- OH-covered wurtzite CoO(0001) (5.7 bridging OH/nm²) as a model for the native oxide on Co, reaction MoCl5 → MoCl4* + Cl* at a full inhibitor layer of 3-hexyne (bound by hexyne + H* → C6H11*; 2.8 per nm²), 1.40 nm² surface unit cell, gas-phase pressure of 10 Pa: transition-state theory on optB88-vdW//r2SCAN+rVV10 (remark: not checked against measurements; from a constrained structure, not a true saddle; its electronic state is in doubt; the adsorbed precursor is ionized, so this holds only at about one per cell; this method nearly closes the oxide's gap; with estimated vibrations) Arrhenius activation energy at 400 °C, relative to the adsorbed state 1.54 eV, log10 k_fwd (k_fwd in s⁻¹, adsorbed reactant) at 400 °C 0.6, log10 of the forward turnover frequency in s⁻¹ at 400 °C, neglecting the reverse reaction -3.6
- bare TiN(100), reaction Ru(acac)2(CO)2 → C12H13O6Ru* + H* (by C-H scission, with the H going to the surface's N; Ru(acac)2(CO)2 = bis(acetylacetonato)dicarbonylruthenium) at a full inhibitor layer of butanethiol (bound by BuSH → C4H9S* + ½ H2; 5.6 per nm²), 1.78 nm² cell, gas at 10 Pa: transition-state theory on optB88-vdW//r2SCAN+rVV10 (remark: not checked against measurements; from a constrained structure, not a true saddle; the inhibitors move aside, over an unknown barrier; the reference layer relaxed to a lower form; with estimated vibrations) Arrhenius activation energy at 250 °C, relative to the adsorbed state 5.23 eV, log10 k_fwd (k_fwd in s⁻¹, adsorbed reactant) at 250 °C -40.6, log10 of the reactive sticking probability at 250 °C -54.2
- Ru(0001) (clean surface), reaction Ru(tmm)(CO)3 → Ru(tmm)(CO)3* (between the inhibitors; Ru(tmm)(CO)3 = tricarbonyl(trimethylenemethane)ruthenium) at a full inhibitor layer of acetone (bound by acetone → C3H5O* + ½ H2; 4.4 per nm²), less one molecule per cell,, 1.57 nm² surface unit cell, gas-phase pressure of 10 Pa: transition-state theory on rev-vdW-DF2//r2SCAN+rVV10 (remark: not checked against measurements; a lower path may exist; from a constrained structure, not a true saddle; the inhibitors move aside, over an unknown barrier; the top may be a constrained point on the way into the layer; with estimated vibrations) Arrhenius activation energy at 250 °C, relative to the adsorbed state 0.81 eV, log10 k_fwd (k_fwd in s⁻¹, adsorbed reactant) at 250 °C 5.1, common logarithm of the rate coefficient for the reverse process (per second) at 250 °C -11.4, log10 of the reactive sticking probability at 250 °C -7.3
- methyl-terminated amorphous SiO2 with residual OH (2.8 Si-CH3 and 1.4 OH per nm²), a model of SiOCH, reaction CoCp(CO)2 → Co(C5H5)(CO)* + CO (CoCp(CO)2 = dicarbonyl(cyclopentadienyl)cobalt) at a full inhibitor layer of acetic acid (bound by AcOH + OH* → C2H3O2* + H2O; 0.7 per nm²), 1.45 nm² surface unit cell, gas-phase pressure of 10 Pa: transition-state theory on HSE06-D3(BJ)//r2SCAN+rVV10 (remark: not checked against measurements; its electronic state is in doubt; one patch of a glass that a learned potential made; the slab may have a lower form; with estimated vibrations) Arrhenius activation energy at 250 °C, relative to the adsorbed state 1.80 eV, log10 k_fwd (k_fwd in s⁻¹, adsorbed reactant) at 250 °C -4.8, common logarithm of the rate coefficient for the reverse process (per second) at 250 °C 12.2, log10 of the reactive sticking probability at 250 °C -15.8
- Cu(111) (clean surface), reaction HfCl4 → HfCl3* + Cl* at a full inhibitor layer of thiophene (bound by thiophene → C4H3S* + ½ H2; 4.7 per nm²), 1.48 nm² surface unit cell, gas-phase pressure of 10 Pa: transition-state theory on optB88-vdW//r2SCAN+rVV10 (remark: not checked against measurements; the inhibitors move aside, over an unknown barrier; with estimated vibrations) Arrhenius activation energy at 250 °C, relative to the adsorbed state 1.29 eV, log10 k_fwd (k_fwd in s⁻¹, adsorbed reactant) at 250 °C 0.7, common logarithm of the rate coefficient for the reverse process (per second) at 250 °C 12.6, log10 of the forward turnover frequency in s⁻¹ at 250 °C, neglecting the reverse reaction -7.8
- bare amorphous HfO2 surface, reaction [C6H5N]H* + Hf(NMe2)4 → [C6H5N]Hf(NMe2)3* + HNMe2 (Hf(NMe2)4 = tetrakis(dimethylamido)hafnium) at a full inhibitor layer of aniline (bound by aniline → C6H6N* + H*; 1.7 per nm²), 1.19 nm² surface unit cell, gas-phase pressure of 10 Pa: transition-state theory on ωB97M-V//r2SCAN+rVV10 (remark: not checked against measurements; one patch of a glass that a learned potential made; with estimated vibrations) Arrhenius activation energy at 250 °C, relative to the adsorbed state 2.18 eV, log10 k_fwd (k_fwd in s⁻¹, adsorbed reactant) at 250 °C -7.9, common logarithm of the rate coefficient for the reverse process (per second) at 250 °C 3.4, log10 of the reactive sticking probability at 250 °C -13.0
- W(110) (clean surface), reaction MoOCl4 → MoOCl3* + Cl* at a full inhibitor layer of aniline (bound by aniline → C6H6N* + ½ H2; 2.7 per nm²), 1.48 nm² surface unit cell, gas-phase pressure of 10 Pa: transition-state theory on optB88-vdW//r2SCAN+rVV10 (remark: not checked against measurements; with estimated vibrations) Arrhenius activation energy at 400 °C, relative to the adsorbed state 2.87 eV, log10 k_fwd (k_fwd in s⁻¹, adsorbed reactant) at 400 °C -8.3, common logarithm of the rate coefficient for the reverse process (per second) at 400 °C -9.1, log10 of the reactive sticking probability at 400 °C -4.5
- clean (001) surface of C54-TiSi2, reaction Ru(acac)3 → C15H20O6Ru* + H* (by C-H scission; Ru(acac)3 = tris(acetylacetonato)ruthenium), 1.57 nm² surface unit cell, gas-phase pressure of 10 Pa: transition-state theory on optB88-vdW//r2SCAN+rVV10 (remark: r2SCAN+rVV10 missed its lab check on sticking probabilities; crowded by its periodic images; other bonds change too; the adsorbed molecule has a nearly broken bond; the slab has a lower form) Arrhenius activation energy at 250 °C, relative to the adsorbed state 0.94 eV, log10 k_fwd (k_fwd in s⁻¹, adsorbed reactant) at 250 °C 3.8
- 4H-SiC(0001), with one OH on each top Si atom, reaction Ru(dmbd)(CO)3 → Ru(dmbd)(CO)2* + CO (Ru(dmbd)(CO)3 = tricarbonyl(2,3-dimethylbutadiene)ruthenium), 0.98 nm² cell, gas at 10 Pa: transition-state theory on r2SCAN+rVV10 (remark: this method missed its lab check on sticking probabilities; from a constrained structure, not a true saddle; on the hexagonally stacked one of this polytype's two terraces; with estimated vibrations) Arrhenius activation energy at 250 °C, relative to the adsorbed state 2.09 eV, lg(A/s⁻¹) for the forward reaction of the adsorbed reactant, T = 250 °C 11.1, log10 k_fwd (k_fwd in s⁻¹, adsorbed reactant) at 250 °C -9.1, log10 of the reactive sticking probability at 250 °C -22.2
- amorphous Si3N4 surface with 4.3 NH2 nm⁻² and 4.3 NH nm⁻², reaction [C2H3O2]* + MoCp2H2 → H* + [C2H3O2]MoH(C5H5)2 (MoCp2H2 = bis(cyclopentadienyl)dihydridomolybdenum) at a full inhibitor layer of acetic acid (bound by AcOH + NH2* → C2H3O2* + NH3; 4.3 per nm²), less one molecule per cell,, 1.16 nm² surface unit cell, gas-phase pressure of 10 Pa: transition-state theory on optB88-vdW//r2SCAN+rVV10 (remark: not checked against measurements; a higher saddle may lie on the way; an unconfirmed saddle; its edge-sharing tetrahedra may be unusually reactive; one patch of a glass that a learned potential made; the slab has a lower form; with estimated vibrations) Arrhenius activation energy at 250 °C, relative to the adsorbed state 3.01 eV, log10 k_fwd (k_fwd in s⁻¹, adsorbed reactant) at 250 °C -17.5, common logarithm of the rate coefficient for the reverse process (per second) at 250 °C -5.3, log10 of the reactive sticking probability at 250 °C -25.6
- hydroxylated monoclinic ZrO2(-111), with 4.5 bridging OH per nm², carrying the product of Ru(C6H6)(chd) → Ru(C6H6)* + chd, reaction Ru(C6H6)* + H2 → RuH(C6H6·H)*, 1.33 nm² cell, gas at 10 Pa: transition-state theory on r2SCAN+rVV10 (remark: not checked against measurements; a lower path may exist; with estimated vibrations) Arrhenius activation energy at 250 °C, relative to the adsorbed state 0.41 eV, lg(A/s⁻¹) for the forward reaction of the adsorbed reactant, T = 250 °C 11.9, log10 k_fwd (k_fwd in s⁻¹, adsorbed reactant) at 250 °C 7.9, log10 of the forward turnover frequency in s⁻¹ at 250 °C, neglecting the reverse reaction -0.1
- Mo(110) (clean surface), reaction InCp → C5H4In* + H* (by C-H scission; InCp = (cyclopentadienyl)indium) at a full inhibitor layer of (dimethylamino)trimethylsilane (bound by SiMe3(NMe2) → SiC5H14N* + ½ H2; 2.0 per nm²), 1.54 nm² surface unit cell, gas-phase pressure of 10 Pa: transition-state theory on rev-vdW-DF2//r2SCAN+rVV10 (remark: not checked against measurements; a higher saddle may lie on the way; from a constrained structure, not a true saddle; the inhibitors move aside, over an unknown barrier; the top may be a constrained point on the way into the layer; with estimated vibrations) Arrhenius activation energy at 250 °C, relative to the adsorbed state 0.51 eV, log10 k_fwd (k_fwd in s⁻¹, adsorbed reactant) at 250 °C 7.1, common logarithm of the rate coefficient for the reverse process (per second) at 250 °C -4.6, log10 of the reactive sticking probability at 250 °C -6.6